First-principles data

formula  symmetry  system  theory  remark  highest optical phonon frequency at Γ [cm-1]
AlAuZr  P63/mmc  under uniaxial strain of -1.5% in the [11-20] direction  HSE  without LO-TO splitting  347
AlIn3N5Sc  R3m  -  GGA-PBEsol  without LO-TO splitting  723
Cl6Cs2LiTl  Fm-3m  -  r2SCAN+D3(BJ)-ATM  without LO-TO splitting  270
In2N4ScY  P4/mmm  under biaxial strain of +1.2% in the (001) plane  PET-OMAD-S (machine-learned potential)  without LO-TO splitting  506
Ti2Pt2Ni2InAl  P-4m2  -0.5% uniaxial strain along [001]  r²SCAN  without LO-TO splitting  325
Ba2BiNSr  P4/mmm  -  r²SCAN  without LO-TO splitting  137
Ba2Br3H3O3Sr  R3  under uniaxial strain of +1% in the [11-20] direction  GGA-PBEsol  without LO-TO splitting  3584
Ag2Al3AuZr3  P-62m  -  PET-MAD-S 1.6 (machine-learned potential)  without LO-TO splitting  265
InAl2GaAs2Sb2  Pm  -  r²SCAN  without LO-TO splitting  353
MnV3Zr2  R-3m  -  GGA-PBEsol  without LO-TO splitting  311
AlHgSc2  Fm-3m  cell parameters taken from Sc2AlIn  GGA-PBEsol  without LO-TO splitting  256
LaPtIn3  I4mm  +2% biaxial strain in the (001) plane, other dimensions held  r²SCAN  without LO-TO splitting  174
Cs4CuO2RbTe  P4/mmm  -  r²SCAN  without LO-TO splitting  609
Bi3Br4S4Sb  P1  -  rVV10  without LO-TO splitting  291
Cl2Cs  C2/m  -  BEEF-vdW  without LO-TO splitting  312
CuHf2Pd  Fm-3m  -  HISS  without LO-TO splitting  137